Task: estimate the HSE06 result for the (001) surface plane of MgS2 (magnesium sulfide) (space group #205) (d_slab = 12.1 Å).
Answer: mean distance to the nearest neighbour 2.231 Å, distance between the film's outermost nuclei 10.49 Å and shortest distance between two atoms 2.069 Å

Q: What does r2SCAN give for the (110) surface plane of Mg-Ag-Bi compound Mg4Ag5Bi (space group #123) (d_slab = 9.5 Å)?
A: The mean distance to the nearest neighbour is 2.832 Å, the distance between the film's outermost nuclei is 8.195 Å and the shortest distance between two atoms is 2.769 Å.